Crystal, Case, Theory, Remark, Thermodynamic charge-state transition energy (+1/0) measured from the valence band top of amorphous La2O3 [eV]
an O vacancy near the interface of amorphous La2O3 on amorphous SiO2, "4.0 Å into the amorphous La2O3 from interface 2, at a site bonded to 4 La", r2SCAN, one site in one model; a metastable level in HSE06; the glass itself may hold the carrier; not converged with the cell's size; the same calculation in HSE06 missed its lab check, 3.22